Calculated properties

When Ir1 Mn1 Si1 (Pnma, No. 62) is calculated with DFT (r2SCAN), the energy gain of the most stable spin configuration, collinear or otherwise, over ferromagnetic alignment is 24 meV per magnetic atom.
When wolframite-type manganese molybdate is calculated with r²SCAN+U, the energy gain of the most stable spin configuration, collinear or otherwise, over ferromagnetic alignment is 6 meV per magnetic atom.
When α-trimanganese tetraoxide is calculated with r²SCAN+U, the energy gain of the most stable spin configuration, collinear or otherwise, over ferromagnetic alignment is 44 meV per magnetic atom.
We ran DFT (r2SCAN) on D8₈ Mn5Si3 and found that its energy gain of the most stable spin configuration, collinear or otherwise, over ferromagnetic alignment is 0.0 meV per magnetic atom.